ordinary-density a-SiO₂ constructed with a bond-switching algorithm, reaction Si-O + HBr → Si-Br + H-O of one molecule with one Si-O bond, one scissile bond of 1.62 Å selected for a low-lying transition state, with 4 O around the target Si and 2 Si around the leaving O, whose other bond is at 122° to it by PBE0-D3(BJ) on r2SCAN+rVV10 geometries (remark: the glass is a bond-switching model; the attacked bond doesn't fully break) => calculated zone-center band gap of the transition-state supercell 6.39 eV, calculated Eg(Γ) of the product cell 6.54 eV
amorphous SiBCN with 8% H (modelled as Si28B24N54C8H10), reaction B-C + CH3OH → B-OCH3 + H-C of one molecule with one B-C bond, at one 1.65 Å bond picked for a low transition state, with the attacked B bonded to 2 N and 1 C, and the leaving C to 3 B and 1 Si at angles of 103°, 113° and 117° to the bond by PBE0-D3(BJ) on r2SCAN+rVV10 geometries (remark: the glass is a bond-switching model; this glass's gap and easiest reactions may be those of defects) => calculated E_LUMO − E_HOMO at Γ for the starting cell without the molecule 4.09 eV, calculated cell bandgap at the Γ point with the molecule adjacent, prior to reaction 4.52 eV, calculated zone-center band gap of the transition-state supercell 4.46 eV, calculated Eg(Γ) of the product cell 4.17 eV
Si₂₈B₆P₄O₇₅ model of BPSG with three B and two P for every 14 Si, reaction Si-O + HCl → Si-Cl + H-O of one molecule with one Si-O bond, one scissile bond of 1.61 Å selected for a low-lying transition state, with 4 O around the target Si and 2 Si around the leaving O, whose other bond is at 140° to it by PBE0-D3(BJ) on r2SCAN+rVV10 geometries (remark: the glass is a bond-switching model; the attacked bond doesn't fully break) => calculated Eg(Γ) of the product cell 6.68 eV
P-doped silica glass (PSG, atomic P/Si = 1/8, Si₃₂P₄O₇₄ supercell), reaction P-O + H2S → P-SH + H-O of one molecule with one P-O bond, a single typical 1.58 Å bond between the attacked P (bound to 4 O) and the leaving O (bound to 2 P, bond angle 132°) by PBE0-D3(BJ) on r2SCAN+rVV10 geometries (remark: the glass is a bond-switching model) => calculated E_LUMO − E_HOMO at Γ for the starting cell without the molecule 7.79 eV, calculated cell bandgap at the Γ point with the molecule adjacent, prior to reaction 5.89 eV, calculated Eg(Γ) of the product cell 7.00 eV
Zn₂SiO₄ with an amorphous structure, reaction Si-O + H2 → Si-H + H-O of one molecule with one Si-O bond, for cleavage of an individual 1.62 Å Si–O bond chosen for a low-lying transition state, target Si bearing 4 O, departing O shared by 1 Si and 2 Zn at 120° and 141° to that bond by PBE0-D3(BJ) on r2SCAN+rVV10 geometries (remark: a learned potential made the glass) => calculated E_LUMO − E_HOMO at Γ for the starting cell without the molecule 4.85 eV, calculated cell bandgap at the Γ point with the molecule adjacent, prior to reaction 4.95 eV
amorphous HfSiO4, reaction Si-O + HBr → Si-Br + H-O of one molecule with one Si-O bond, at one 1.6 Å bond picked for a low transition state and for a low product, with the attacked Si bonded to 4 O, and the leaving O to 2 Si at an angle of 130° to the bond by PBE0-D3(BJ) on r2SCAN+rVV10 geometries (remark: a learned potential made the glass; the attacked bond doesn't fully break) => calculated Eg(Γ) of the product cell 6.69 eV
Zr₂Al₂O₇ with an amorphous structure, reaction Al-O + HCl → Al-Cl + H-O of one molecule with one Al-O bond, for cleavage of an individual 1.74 Å Al–O bond chosen for a low-lying transition state, target Al bearing 4 O, departing O shared by 2 Al and 1 Zr at 115° and 129° to that bond by PBE0-D3(BJ) on r2SCAN+rVV10 geometries (remark: a learned potential made the glass; the molecule splits at another bond first; the attacked bond doesn't fully break) => calculated Eg(Γ) of the product cell 5.80 eV
Ga₂O₃ with an amorphous structure, reaction Ga-O + HCl → Ga-Cl + H-O of one molecule with one Ga-O bond, for one representative 1.84 Å Ga–O bond, attacked Ga coordinated by 4 O, leaving O by 3 Ga, at 114° and 114° to the breaking bond by PBE0-D3(BJ) on r2SCAN+rVV10 geometries (remark: a learned potential made the glass; the molecule falls apart with no barrier; the attacked bond doesn't fully break) => calculated Eg(Γ) of the product cell 4.32 eV
silicon (amorphous, hydrogenated, 10 at.% H, cell formula H₁₂Si₁₀₈), reaction Si-H + HBr → Si-Br + H2 of one molecule with one Si-H bond, one bond, 1.49 Å, low-TS site, attacked Si: H 1.49 Å, Si 2.32 Å, Si 2.32 Å, Si 2.35 Å, leaving H: 1 Si by PBE0-D3(BJ) on r2SCAN+rVV10 geometries (remark: a learned potential made the glass) => calculated E_LUMO − E_HOMO at Γ for the starting cell without the molecule 2.23 eV, calculated cell bandgap at the Γ point with the molecule adjacent, prior to reaction 2.25 eV, calculated Eg(Γ) of the product cell 2.26 eV
organosilicate glass (SiCOH) with CH3/Si = 1/3 (Si₃₀C₁₀O₅₅H₃₀ model), reaction Si-O + HBr → Si-Br + H-O of one molecule with one Si-O bond, one scissile bond of 1.62 Å selected for a low-lying transition state, with 4 O around the target Si and 2 Si around the leaving O, whose other bond is at 122° to it by PBE0-D3(BJ) on r2SCAN+rVV10 geometries (remark: the glass is a bond-switching model) => calculated E_LUMO − E_HOMO at Γ for the starting cell without the molecule 8.08 eV, calculated cell bandgap at the Γ point with the molecule adjacent, prior to reaction 7.44 eV
amorphous CaMgSi2O6, reaction Ca-O + HF → Ca-F + H-O of one molecule with one Ca-O bond, at one 2.36 Å bond picked as typical, with the attacked Ca bonded to 6 O, and the leaving O to 1 Si, 1 Mg and 1 Ca at angles of 104° and 129° to the bond by r2SCAN+rVV10 (remark: a learned potential made the glass) => calculated E_LUMO − E_HOMO at Γ for the starting cell without the molecule 4.42 eV, calculated cell bandgap at the Γ point with the molecule adjacent, prior to reaction 4.53 eV
porous OSG (SiCOH) network of composition Si₂₇C₁₈O₄₅H₅₄ with three Si atoms for every two methyl groups, reaction Si-CH3 + HBr → Si-Br + CH4 of one molecule with one Si-CH3 bond, one site picked for a low-lying TS, d(Si–C) = 1.84 Å, attacked Si bound to 3 O + 1 C, leaving C to 3 H + 1 Si, ∠Si–C–X = 111°, 111°, 111° by PBE0-D3(BJ) on r2SCAN+rVV10 geometries (remark: the glass is a bond-switching model) => calculated E_LUMO − E_HOMO at Γ for the starting cell without the molecule 7.77 eV, calculated cell bandgap at the Γ point with the molecule adjacent, prior to reaction 7.27 eV, calculated zone-center band gap of the transition-state supercell 5.39 eV, calculated Eg(Γ) of the product cell 7.49 eV
amorphous Si4O5N2, reaction Si-N + HCl → Si-Cl + H-N of one molecule with one Si-N bond, at one 1.75 Å bond picked for a low transition state, with the attacked Si bonded to 2 O and 2 N, and the leaving N to 3 Si at angles of 115° and 129° to the bond by PBE0-D3(BJ) on r2SCAN+rVV10 geometries (remark: a learned potential made the glass; the attacked bond doesn't fully break) => calculated zone-center band gap of the transition-state supercell 6.01 eV, calculated Eg(Γ) of the product cell 6.67 eV
As₂Se₃ with an amorphous structure, reaction As-Se + HF → As-F + H-Se of one molecule with one As-Se bond, a single typical 2.4 Å bond between the attacked As (bound to 3 Se) and the leaving Se (bound to 2 As, bond angle 100°) by r2SCAN+rVV10 (remark: a learned potential made the glass; the highest of 2 saddles) => calculated zone-center band gap of the transition-state supercell 1.27 eV
InGaZnO₄ with an amorphous structure, reaction Zn-O + H2 → Zn-H + H-O of one molecule with one Zn-O bond, one typical scissile bond of 1.99 Å, first coordination shell of the attacked Zn: 4 O, of the leaving O: 3 Zn, 1 In at 107°, 108° and 126° from the bond by r2SCAN+rVV10 (remark: a learned potential made the glass; reducing the cations instead may be far more favourable) => calculated zone-center band gap of the transition-state supercell 1.49 eV, calculated Eg(Γ) of the product cell 1.30 eV
amorphous Hf2Si2O5N2, reaction Hf-N + HCl → Hf-Cl + H-N of one molecule with one Hf-N bond, at one 2.17 Å bond picked as typical, with the attacked Hf bonded to 3 N and 5 O, and the leaving N to 1 Si and 3 Hf at angles of 90°, 109° and 125° to the bond by PBE0-D3(BJ) on r2SCAN+rVV10 geometries (remark: a learned potential made the glass; the molecule falls apart with no barrier; the attacked bond doesn't fully break) => calculated Eg(Γ) of the product cell 5.04 eV
amorphous Ta2O5, reaction Ta-O + H2S → Ta-SH + H-O of one molecule with one Ta-O bond, at one 2.01 Å bond picked for a low transition state, with the attacked Ta bonded to 5 O, and the leaving O to 3 Ta at angles of 100° and 141° to the bond by PBE0-D3(BJ) on r2SCAN+rVV10 geometries (remark: a learned potential made the glass) => calculated E_LUMO − E_HOMO at Γ for the starting cell without the molecule 5.52 eV, calculated cell bandgap at the Γ point with the molecule adjacent, prior to reaction 4.74 eV
MgSiO₃ with an amorphous structure, reaction Si-O + HBr → Si-Br + H-O of one molecule with one Si-O bond, at one 1.66 Å bond picked for a low transition state and for a low product, with the attacked Si bonded to 4 O, and the leaving O to 1 Si and 2 Mg at angles of 93° and 115° to the bond by r2SCAN+rVV10 (remark: a learned potential made the glass) => calculated E_LUMO − E_HOMO at Γ for the starting cell without the molecule 3.97 eV
WO₃ with an amorphous structure, reaction W-O + NH3 → W-NH2 + H-O of one molecule with one W-O bond, a single typical 1.93 Å bond between the attacked W (bound to 6 O) and the leaving O (bound to 2 W, bond angle 109°) by PBE0-D3(BJ) on r2SCAN+rVV10 geometries (remark: a learned potential made the glass; its cells are open ones, with large voids; the attacked bond doesn't fully break) => calculated zone-center band gap of the transition-state supercell 3.99 eV, calculated Eg(Γ) of the product cell 3.94 eV
La₂Si₂O₇ with an amorphous structure, reaction La-O + H2S → La-SH + H-O of one molecule with one La-O bond, at a representative 2.51 Å La–O bond, with the attacked La coordinated by 8 O, and the leaving O by 1 Si and 3 La at 103°, 106° and 118° to that bond by r2SCAN+rVV10 (remark: a learned potential made the glass; the molecule splits at another bond first; the attacked bond doesn't fully break) => calculated Eg(Γ) of the product cell 4.04 eV
MgAl₂O₄ with an amorphous structure, reaction Al-O + HF → Al-F + H-O of one molecule with one Al-O bond, for cleavage of an individual 1.84 Å Al–O bond chosen for a low-lying transition state, target Al bearing 5 O, departing O shared by 2 Al and 1 Mg at 94° and 141° to that bond by PBE0-D3(BJ) on r2SCAN+rVV10 geometries (remark: a learned potential made the glass; the attacked bond doesn't fully break) => calculated zone-center band gap of the transition-state supercell 6.01 eV, calculated Eg(Γ) of the product cell 5.88 eV
amorphous In2O3, reaction In-O + HBr → In-Br + H-O of one molecule with one In-O bond, at one 2.07 Å bond picked for a low transition state and for a low product, with the attacked In bonded to 5 O, and the leaving O to 3 In at angles of 93° and 115° to the bond by PBE0-D3(BJ) on r2SCAN+rVV10 geometries (remark: a learned potential made the glass) => calculated E_LUMO − E_HOMO at Γ for the starting cell without the molecule 2.91 eV
GeS₂ with an amorphous structure, reaction Ge-S + NH3 → Ge-NH2 + H-S of one molecule with one Ge-S bond, a single typical 2.22 Å bond between the attacked Ge (bound to 4 S) and the leaving S (bound to 2 Ge, bond angle 100°) by r2SCAN+rVV10 (remark: a learned potential made the glass; the highest of 2 saddles) => calculated zone-center band gap of the transition-state supercell 1.24 eV
amorphous GeSe2, reaction Se-Se + HCl → Se-Cl + H-Se of one molecule with one Se-Se bond, at one 2.4 Å bond picked for a low transition state, with the attacked Se bonded to 1 Ge and 1 Se, and the leaving Se to 1 Ge and 1 Se at an angle of 94° to the bond by PBE0-D3(BJ) on r2SCAN+rVV10 geometries (remark: a learned potential made the glass; the highest of 2 saddles) => calculated zone-center band gap of the transition-state supercell 2.27 eV